Computed values

According to TASK on r2SCAN geometries, heavily doped SiGe (F-43m) with 3.12% substitution of Si by Cd ([Cd] = 7.3×10²⁰ cm⁻³) (ordered alloy, periodic array of neutral dopants, at the undoped r2SCAN lattice, no spin-orbit coupling) (remark: not checked against measurements; its carriers are neither clearly free nor bound; the valence band edge is ill-defined) has a shift due to doping of the lowest-energy minority-spin level arising from the splitting of the valence band maximum (VBM) of -0.581 eV, a spectral weight of the lowest sublevel of the split VB edge for minority spin of 29 %, a shift due to doping of the second-lowest minority-spin level arising from the splitting of the valence band maximum (VBM) of 0.390 eV and a 2nd-lowest Ev sublevel spectral weight (minority spin) of 69 %. According to LAK on r2SCAN geometries, F-43m ZnSe with [Cu_Zn] = 1.4×10²¹ cm⁻³ (6.25% of Zn sites) (periodic array of neutral dopants, at the undoped r2SCAN lattice, no spin-orbit coupling) (remark: not checked against measurements; its carriers are neither clearly free nor bound; the valence band edge is ill-defined) has a shift due to doping of the lowest-energy minority-spin level arising from the splitting of the valence band maximum (VBM) of -0.411 eV, a spectral weight of the lowest sublevel of the split VB edge for minority spin of 27 %, a shift due to doping of the second-lowest minority-spin level arising from the splitting of the valence band maximum (VBM) of 0.378 eV and a 2nd-lowest Ev sublevel spectral weight (minority spin) of 70 %.